Computed values

compound & system & functional & remark & transition-state energy relative to that on the clean surface, both referenced to the gas phase [eV] \\
\hline
decomposition of surface-bound CH$_{3}$CH$_{2}$I to surface-bound CH$_{2}$CH$_{2}$I and H on Ru(0001) with 11.8 coadsorbed F atoms per nm² & lateral cell area: 1.02 nm² & rev-vdW-DF2 & this method missed its lab check on clean surfaces' barriers; the barrier may be far too high, as the path may not begin at the reactant's lowest pose; the clean surface's value is doubtful & 1.78 \\